Within r2SCAN, BaCuSn<sub>2</sub> in Cmcm is found to have a C<sub>abs</sub>/V of a small sphere in water (400–700 nm) of 18 μm²/μm³ and a C<sub>abs</sub>/V of a small sphere in water (700–1350 nm) of 7.9 μm²/μm³.
YScMgAg in P4mm was studied in r2SCAN, where its C<sub>abs</sub>/V of a small sphere in water (400–700 nm) equals 24 μm²/μm³ and its C<sub>abs</sub>/V of a small sphere in water (700–1350 nm) equals 7.7 μm²/μm³.
Within r2SCAN, VNiAs<sub>2</sub> in Pnma is found to have a C<sub>abs</sub>/V of a small sphere in water (400–700 nm) of 10 μm²/μm³ and a C<sub>abs</sub>/V of a small sphere in water (700–1350 nm) of 4.6 μm²/μm³.
Within r2SCAN, CuHf<sub>4</sub>S<sub>8</sub> in F-43m is found to have a C<sub>abs</sub>/V of a small sphere in water (400–700 nm) of 9.2 μm²/μm³ and a C<sub>abs</sub>/V of a small sphere in water (700–1350 nm) of 2.4 μm²/μm³.
TbPt2Si in Pnma was studied in r2SCAN, where its C<sub>abs</sub>/V of a small sphere in water (400–700 nm) equals 14 μm²/μm³ and its C<sub>abs</sub>/V of a small sphere in water (700–1350 nm) equals 5.0 μm²/μm³.
Within r2SCAN, Zr<sub>5</sub>N<sub>6</sub> in C2/m is found to have a C<sub>abs</sub>/V of a small sphere in water (400–700 nm) of 12 μm²/μm³ and a C<sub>abs</sub>/V of a small sphere in water (700–1350 nm) of 24 μm²/μm³.
Within r2SCAN, TiIrPtGa in I-4m2 is found to have a C<sub>abs</sub>/V of a small sphere in water (400–700 nm) of 7.7 μm²/μm³ and a C<sub>abs</sub>/V of a small sphere in water (700–1350 nm) of 3.4 μm²/μm³.
Within r2SCAN, WNiRhIr in I-4m2 is found to have a C<sub>abs</sub>/V of a small sphere in water (400–700 nm) of 6.8 μm²/μm³ and a C<sub>abs</sub>/V of a small sphere in water (700–1350 nm) of 4.0 μm²/μm³.
Within r2SCAN, LaPtAg in Cmcm is found to have a C<sub>abs</sub>/V of a small sphere in water (400–700 nm) of 17 μm²/μm³ and a C<sub>abs</sub>/V of a small sphere in water (700–1350 nm) of 7.3 μm²/μm³.
Sr<sub>2</sub>GaGe<sub>3</sub> in Cm was studied in r2SCAN, where its C<sub>abs</sub>/V of a small sphere in water (400–700 nm) equals 9.3 μm²/μm³ and its C<sub>abs</sub>/V of a small sphere in water (700–1350 nm) equals 6.7 μm²/μm³.
Within r2SCAN, Sc<sub>2</sub>AgZn<sub>6</sub> in P6/mmm is found to have a C<sub>abs</sub>/V of a small sphere in water (400–700 nm) of 16 μm²/μm³ and a C<sub>abs</sub>/V of a small sphere in water (700–1350 nm) of 5.3 μm²/μm³.
Sc<sub>4</sub>RhAl in F-43m was studied in r2SCAN, where its C<sub>abs</sub>/V of a small sphere in water (400–700 nm) equals 18 μm²/μm³ and its C<sub>abs</sub>/V of a small sphere in water (700–1350 nm) equals 5.2 μm²/μm³.